First-principles data

[DFT-PBEsol] scandium indium aluminum nitride ScIn2Al3N6 in P3m1, No. 156, neutral Al vacancy (V_Al) (site 1 of 3), supercell size: 36 atoms: average displacement of first-nearest-neighbor atoms away from the defect site = 0.315 Å, largest host-atom relaxation distance = 0.417 Å
[DFT-PBE] ordered Al0.25Ga0.75As in Pm-3m, No. 221, neutral Al-on-Ga antisite (Al_Ga), supercell size: 32 atoms: average displacement of first-nearest-neighbor atoms away from the defect site = -0.055 Å, largest host-atom relaxation distance = 0.058 Å
[DFT-r2SCAN] Pt-Ga compound Pt5Ga3 in Cmmm, No. 65, neutral Pt vacancy (V_Pt) (next to 6 Ga and 7 Pt), supercell size: 32 atoms: average displacement of first-nearest-neighbor atoms away from the defect site = -0.074 Å, largest host-atom relaxation distance = 0.176 Å
[DFT-PBEsol] Ge3Si2C in Cm, neutral Ge vacancy (site 2 of 6), 36-atom cell (remark: doubtful: the result may have an error that comes from the set-up or the analysis): average displacement of first-nearest-neighbor atoms away from the defect site = 0.401 Å
[PBE+D3(BJ)] tantalum tungsten selenide TaWSe4 in P-6m2, No. 187, neutral Ta vacancy (V_Ta), supercell size: 24 atoms: average displacement of first-nearest-neighbor atoms away from the defect site = -0.006 Å, largest host-atom relaxation distance = 0.093 Å
[PBE+D3(BJ)] Sb2SSeTe in R3m, neutral Se-on-S antisite, 35-atom cell: average displacement of first-nearest-neighbor atoms away from the defect site = 0.056 Å, largest host-atom relaxation distance = 0.058 Å
[DFT-PBEsol] magnesium manganese oxide MgMn4O8 in R-3m, No. 166, neutral Mg-on-Mn antisite (Mg_Mn) (site 2 of 2), supercell size: 26 atoms: average displacement of first-nearest-neighbor atoms away from the defect site = 0.060 Å, largest host-atom relaxation distance = 0.069 Å
[rev-vdW-DF2] GeHgSb2Te5 in P3m1, No. 156, neutral Sb vacancy (V_Sb) (site 1 of 2), supercell size: 36 atoms: average displacement of first-nearest-neighbor atoms away from the defect site = -0.127 Å, largest host-atom relaxation distance = 0.503 Å
[DFT-r2SCAN] aluminum phosphide in Pa-3, No. 205, neutral P vacancy (V_P), supercell size: 32 atoms: average displacement of first-nearest-neighbor atoms away from the defect site = -0.098 Å, largest host-atom relaxation distance = 0.523 Å
[DFT-PBE] PdNiSi2 in P21/m, neutral Si vacancy (8-fold site), 32-atom cell: average displacement of first-nearest-neighbor atoms away from the defect site = -0.004 Å, largest host-atom relaxation distance = 0.156 Å
[DFT-PBE] barium lead hafnium oxide BaPbHf2O6 in Pmm2, No. 25, neutral Hf vacancy (V_Hf), supercell size: 30 atoms: average displacement of first-nearest-neighbor atoms away from the defect site = 0.123 Å, largest host-atom relaxation distance = 0.984 Å
[DFT-PBEsol] Pd-Al compound Pd2Al3 in C2/m, No. 12, neutral Pd vacancy (V_Pd), 30-atom simulation cell, -1.5% equibiaxial strain parallel to (11-20): average displacement of first-nearest-neighbor atoms away from the defect site = -0.040 Å, largest host-atom relaxation distance = 0.132 Å